When PuCdO$_4$ [Cmmm, orthorhombic] is calculated with r2SCAN+U, the formation energy is -2.18 eV per atom. We ran DFT (r2SCAN) on AlZnAu$_2$Y [I$\bar{4}$m2, tetragonal] and found that its formation energy is -0.67 eV per atom. We ran DFT (r2SCAN) on V$_3$C [Cmcm, orthorhombic] and found that its formation energy is -0.40 eV per atom. When Au$_5$BaSi$_2$ [Pnma, orthorhombic] is calculated with DFT (r2SCAN), the formation energy is -0.44 eV per atom. We ran DFT (r2SCAN) on Hf2Zr6Co3Au [C222] and found that its formation energy is -0.22 eV per atom. We ran DFT (r2SCAN) on Fe3GeC [Cmcm] and found that its formation energy is 0.14 eV per atom. We ran DFT (r2SCAN) on ZnCo$_2$V$_2$ [P4/mbm, tetragonal] and found that its formation energy is -0.03 eV per atom. We ran DFT (r2SCAN) on IrInBa$_4$O$_8$ [Cmmm, orthorhombic] and found that its formation energy is -2.33 eV per atom. When PbGe$_3$Se$_4$ [Pm, monoclinic] is calculated with r2SCAN+rVV10, the formation energy is -0.30 eV per atom. When NiV$_5$ [Cmmm, orthorhombic] is calculated with DFT (r2SCAN), the formation energy is -0.07 eV per atom. We ran r2SCAN+rVV10 on C$_7$H$_9$FN$_2$O$_2$ [P$\bar{1}$, triclinic] and found that its formation energy is -0.37 eV per atom. When CuPd$_3$Nb$_2$ [P4/mmm, tetragonal] is calculated with DFT (r2SCAN), the formation energy is -0.26 eV per atom. When Ga$_2$AuPdMg$_2$Li$_2$ [P$\bar{4}$m2, tetragonal] is calculated with DFT (r2SCAN), the formation energy is -0.53 eV per atom. We ran r2SCAN+U on BiMn(BO3)2 [P-1] and found that its formation energy is -2.20 eV per atom. We ran DFT (r2SCAN) on Au$_6$MgCa$_2$ [P$\bar{3}$m1, trigonal] and found that its formation energy is -0.60 eV per atom. When InAu$_3$Sr$_2$ [Fmmm, orthorhombic] is calculated with DFT (r2SCAN), the formation energy is -0.71 eV per atom. When A15 V$_3$Sb is calculated with DFT (r2SCAN), the formation energy is -0.28 eV per atom. When TlPd$_2$Ba$_6$Br$_3$ [C2/m, monoclinic] is calculated with r2SCAN+rVV10, the formation energy is -1.22 eV per atom. When Nd5CuBi3 [P63/mcm] is calculated with r2SCAN+rVV10, the formation energy is -0.86 eV per atom. We ran r2SCAN+rVV10 on Ba2TiSe3S [Immm] and found that its formation energy is -2.00 eV per atom. When Y3Ni13B2 [P6/mmm] is calculated with DFT (r2SCAN), the formation energy is -0.40 eV per atom. When Mo$_6$Nb$_5$Ti [Immm, orthorhombic] is calculated with DFT (r2SCAN), the formation energy is -0.11 eV per atom. We ran DFT (r2SCAN) on KClO$_3$ [Pnma, orthorhombic] and found that its formation energy is -0.81 eV per atom. Experimentally, KClO3 (P21/m) has a formation enthalpy of -397.73 kJ/mol (298.15 K). When AgVO2(SeO3) [Pbcm] is calculated with DFT (r2SCAN), the formation energy is -1.45 eV per atom.